Computed values

## α-cristobalite SiO2(101) with single silanols (one OH per surface Si) at 4.9 per nm², reaction O-HfI3* + H2S → O-HfI2(SH)* + HI (co-reactant's ligand exchange; following O-H* + HfI4 → O-HfI3* + HI; the grafted Hf is bonded to one O and one OH of the surface), A = 1.63 nm² per surface cell
r2SCAN+rVV10 results
zero-point correction to the activation barrier (from the adsorbed state): -0.02 eV
zero-point correction to the transition-state energy (relative to the separated reactants): 0.03 eV
zero-point correction to the adsorption energy before reaction: 0.05 eV
zero-point correction to the reaction energy (from the separated reactants to the separated products): -0.03 eV

## amorphous HfO2 surface bearing 6.7 OH groups per nm², reaction O-[C3H9Si]* + HfCp2Cl2 → O-Hf(C5H5)2Cl* + [C3H9Si]Cl (HfCp2Cl2 = dichlorobis(cyclopentadienyl)hafnium) at a full inhibitor layer of (dimethylamino)trimethylsilane (bound by SiMe3(NMe2) + H* → SiC3H9* + C2H7N; 2.5 per nm²), less one molecule per cell,, A = 1.19 nm² per cell
HSE06-D3(BJ)//r2SCAN+rVV10 results
remark: not checked against measurements; one patch of a glass that a learned potential made
transition-state energy (relative to the separated reactants): 1.69 eV
activation barrier (from the adsorbed state): 3.02 eV
reaction energy (from the separated reactants to the adsorbed products): -0.94 eV
reaction energy (from the separated reactants to the separated products): -0.08 eV

## amorphous InGaZnO4 (cooled at 3 K/ps), Zn atom (neighbours O at 1.94, 1.96 and 2.07 Å; H at 1.62 Å; nearest metal Zn at 2.67 Å; 1.62 Å from the defect) at interstitial H (charge -1; as H on metal; nearest metals Zn at 1.6 Å, Zn at 1.7 Å, Ga at 2.7 Å, In at 2.9 Å and In at 3.3 Å)
LAK on r2SCAN geometries results
remark: such values missed their lab check; a learned potential made the glass; usually not the lowest form at this charge
quadrupole coupling C_Q of ⁶⁷Zn: 27.3 MHz
field-gradient asymmetry η: 0.81

## ligand dissociation step AlH(acac)(ad) → AlH(ad) + acac(ad) on the Al/Ir-terminated (110) face of IrAl, acac: acetylacetonate
RPBE//rev-vdW-DF2 results
remark: a bond is so stretched that an adsorbate may be little more than its pieces; the saddle has no imaginary mode on a rigid slab; the surface itself rearranges; the barrier may be far too high, as the path may not begin at the reactant's lowest pose
activation barrier from the adsorbed reactant: 3.06 eV

## amorphous phase of In-Ga-Zn-O with 4:2:3 cation stoichiometry, In atom (bonded to 5 O at 2.06 to 2.19 Å), defect-free quenched configuration #6
r2SCAN results
remark: such values missed their lab check, which had only other elements; a learned potential made the glass
quadrupole coupling C_Q of ¹¹⁵In: 168 MHz
field-gradient asymmetry η: 0.73

## bond scission of adsorbed RuH2(PF3)3 that gives RuH(PF3)3* and H* on ruthenium (0001)
harmonic transition-state theory on r2SCAN+rVV10//rev-vdW-DF2 results
remark: the same calculation in rev-vdW-DF2 missed its lab check on barriers
log10 of the forward rate constant in s⁻¹ (200 °C): 11.5
log10 of the forward rate constant in s⁻¹ (300 °C): 11.8
log10 of the forward rate constant in s⁻¹ (400 °C): 12.0
log10 of the backward rate constant in s⁻¹ (300 °C, per site at unit coverages): 9.9

## SiCl2F* ⟶ SiClF* + Cl* dissociation on the mixed Ru/Si-terminated (110) facet of RuSi (CsCl type)
rev-vdW-DF2 results
remark: the saddle is mainly another motion than the bond's breaking
Si-Cl distance in the transition state (breaking bond): 4.46 Å
magnitude of the transition state's imaginary frequency (rigid slab): 19 cm-1
net Bader charge on the adsorbate in the transition state: -0.23 e
zero-point correction to the forward barrier: -0.02 eV

## electron-impact fragmentation of SnOI gas into the cation SnI⁺ and the atomic anion O⁻
CCSD(T)//ωB97X-D3(BJ) results
remark: not checked against measurements
thermochemical threshold energy at 0 K: 8.91 eV

## step in which adsorbed CH2CHCH2 and adsorbed O react to give adsorbed CH2CCH2 and adsorbed OH on Mo(111)
rev-vdW-DF2 results
remark: not checked against measurements
reaction energy (each species adsorbed separately): 0.53 eV

## orthorhombic scandium monosilicide (Cmcm, no. 63), (111) slab, outer planes as cut: Si/Si/Sc/Sc at depths of 0.0/1.7/1.9/2.5 Å, axes: 4.0 × 9.9 × 3.7 Å
RPBE//rev-vdW-DF2 results
remark: not checked against measurements
work function: 4.89 eV

## Σ3 (110)/(114)[1-10] asymmetric tilt grain boundary in fluorite CoSi2
r2SCAN + Landauer transport results
remark: this method missed its lab check on pure metals' clean boundaries; a lower structure may exist
specific resistance: 1.70 fΩ m²
mean electron reflection probability (incident from the (110) grain): 57.7 %
mean electron reflection probability (incident from the (114) grain): 57.5 %
Landauer conductance per area: 0.3389 ×10¹⁵ S/m²

## ZrO2:Sc,F (P21/c monoclinic) with 3.12% cation-site Sc and 1.56% anion-site F, zero pressure, one Zr31ScO63F SQS
r2SCAN+rVV10 results
mean Bader charge of Sc: 2.14 e
mean Bader charge of Zr: 2.68 e
mean Bader charge of O: -1.34 e
mean Bader charge of F: -0.81 e

## Hf(OEt)4 adsorbed on Si0.5Ge0.5(100)-(2×1), with one H on each dimer atom, coverage 0.41 per nm², reacted: its Hf on 1 Ge, 1 of its O on 1 Si, inserted into a surface bond, and in the surface 1 Ge-Si bond opened
RPBE-D3//r2SCAN+rVV10 results
remark: not checked against measurements; one random arrangement of the alloy; counts from the monomer, though the vapour can be largely dimers; other products may be lower
reactive adsorption energy from the gas (negative if exothermic): -0.60 eV

## dangling bond on a Si atom bound to one other Si and two O atoms in the vicinity of the SiO2 interface on (110) Si0.75Ge0.25 pseudomorphic to Si, 1.4 Å into the amorphous SiO2 from interface 1, total charge 0, reaction: Si-H + HF → Si-F + H2
r2SCAN results
remark: one path at one site in one model; not checked against measurements
energy of the initial state relative to the neutral passivated site alone and HF in the gas: -0.38 eV
energy of the transition state relative to the neutral passivated site alone and HF in the gas: 1.07 eV
reaction energy from separated reactants to separated products: -1.53 eV

## CHNCHC on the mixed cobalt/silicon-terminated CoSi (100) surface
r2SCAN+rVV10//rev-vdW-DF2 results
remark: the same calculation in rev-vdW-DF2 missed its lab check; the slab's lower magnetic state isn't used
formation energy (against CH4(g), NH3(g) and H2(g)): 4.82 eV

## the reaction CH3C(CH3)N* → CH3C(CH2)N* + H* on Co(0001)
rev-vdW-DF2 results
remark: not checked against measurements
reaction energy (each species adsorbed separately): -0.07 eV